## Mg2Cd3Te5 [R3m], -3% biaxial strain in the (10-10) plane
r2SCAN meta-GGA results
energy relative to the unstrained cell: 11.68 meV/atom
mean in-plane stress, positive in tension: -1.805 GPa

## Hf-Pd-Ag-Sn compound HfPdAgSn [F-43m]
DFT-LDA results
density of states within about 0.2 eV of the Fermi level: 0.345 states/eV per atom
mean Fermi velocity: 6.939 10⁵ m/s

## Hf2Nb2CN3 [Pmmm]
PET-OMAD-S (machine-learned potential) results
formation energy: -1.44 eV per atom

## Pd3Si [C2/m]
BEEF-vdW results
formation energy: -0.50 eV per atom
lab value: Pd3Si (Pnma): formation enthalpy -253 kJ/mol (298 K)

## Fe2InB2 [Cmmm]
PET-OMat-S (machine-learned potential) results
volume: 10.5 Å³ per atom

## W-Ni-In compound WNi3In2 [P4/mmm], on the lattice of WNi3Mg2
SevenNet-0 (machine-learned potential) results
remark: doubtful: it relaxed to a cell whose proportions differ from the given one's by over 8%
lowest optical phonon at the zone centre (negative if imaginary): 62.18 cm⁻¹

## ordered Ba0.8Sr0.2O [I4/m], +3.38% shear strain between [110] and [001]
r2SCAN+D4 results
static dielectric constant: 49.5

## Cs2KCl3 [P-3m1], on the lattice of Cs2KBr3
HSE03 results
computed band gap: 5.51 eV

## RbSrCaO6I [R3], at 2.5 GPa
r2SCAN meta-GGA results
lowest optical phonon at the zone centre (negative if imaginary): 92.55 cm⁻¹
mean electronic relative permittivity: 3.062
long-wavelength refractive index (mean over directions): 1.750
birefringence (extraordinary less ordinary index): 0.016

## Sr3VPO8 [R3m], at 10 GPa
r2SCAN+D3(BJ)-ATM results
volume: 12.2 Å³ per atom

## cesium rubidium lanthanum oxide (CsRbLa2O4) [P-6m2]
N12 results
remark: doubtful: it includes the strain energy of another functional's geometry
formation energy: -2.55 eV per atom

## Ga2BSb3 [P3m1]
HSE03 results
computed band gap: 0.00 eV

## ruthenium bismuth selenide (RuBiSe) [P2_1/c]
CAM-B3LYP results
computed smallest direct gap: 3.623 eV

## Cd4Hg3S6Se [R3m], at 1 GPa
r2SCAN meta-GGA results
lowest optical phonon at the zone centre (negative if imaginary): 13.53 cm⁻¹

## aluminum sulfide (Al2S3) [C2/m]
M08-HX results
computed band gap: 5.16 eV
lab value: Al2S3 (P61): band gap 4.1 eV

## indium gallium antimonide (InGa2Sb3) [P6_3mc]
PET-OMAD-S (machine-learned potential) results
volume: 30.5 Å³ per atom

## Rb6H4IBr [C2/m], on the lattice of Cs6H4IBr
r2SCAN meta-GGA results
remark: without LO-TO splitting
highest zone-center phonon: 581 cm⁻¹

## Cu2CaCl4 [P-42m]
r2SCAN+D3(BJ) results
volume: 24.1 Å³ per atom

## TiNbP2 [R3m]
DFT (PBEsol) results
lowest optical phonon at the zone centre (negative if imaginary): 213.3 cm⁻¹
resistivity from phonons at 300 K (in the basal plane): 35.09 μΩ cm
resistivity from phonons at 300 K (along c): 27.39 μΩ cm
electron-phonon coupling constant λ: 0.478
electrons' mean free path at 300 K: 4.306 nm

## Ca-Li-Bi compound CaLiBi [I4/mmm], on the lattice of CaMgBi
HSE12+SOC results
computed band gap: 0.00 eV

## beryllium copper aluminum telluride (Be2CuAlTe4) [I-42m], at 4.5 GPa
DFT (PBEsol) results
volume: 22.8 Å³ per atom

## MgCdPbZnSe4 [I-4], +2% uniaxial strain along [110]
vdW-DF2 results
computed band gap: 1.03 eV

## Ni-Pt-Cu-Ga compound NiPt5Cu4Ga2 [C2/m]
MACE-MPA-0 (machine-learned potential) results
lowest optical phonon at the zone centre (negative if imaginary): 43.78 cm⁻¹

## SrOsIrSe6 [P312]
DFT (PBEsol) results
volume: 23.1 Å³ per atom